Computed values

Crystal, Symmetry, Case, Functional, Calculated minimum direct band gap [eV]
Ag2Ga2GeO6, C2/m, pressurized to 9 GPa, optPBE-vdW, 1.142